Q: What does MACE-MPA-0 (machine-learned potential) give for Ag2HgSiSeTe3 (P1)?
A: The transverse speed of sound in a polycrystal is 1.095 km/s and the elastic Debye temperature is 115.4 K.

Task: estimate the MACE-MPA-0 (machine-learned potential) result for Ag<sub>2</sub>CuSc<sub>3</sub> (No. 164) (remark: without LO-TO splitting).
Answer: top optical phonon 184 cm⁻¹